With r²SCAN molecular dynamics, we obtain for one impact of a neutral 25 eV Ne atom on Si(100)-(2×1) with F-saturated dimers (1 F on each dimer Si) (incident along the normal, on a line that passes 1.31 Å from Si 2.5 Å below the top and 0.63 Å from Si 3.9 Å below the top, slab at 0 K) (remark: one trajectory, not a mean) a largest depth attained by Ne along the inward normal from the uppermost host atom (negative above it) of 3.58 angstrom, a shortest distance reached between the projectile and any fluorine atom of 2.10 angstrom, a shortest distance reached between the projectile and any silicon atom of 1.30 angstrom, a largest kinetic energy acquired by a recoiling Si atom of the target of 10.43 eV and a largest kinetic energy acquired by a recoiling F atom of the target of 0.26 eV.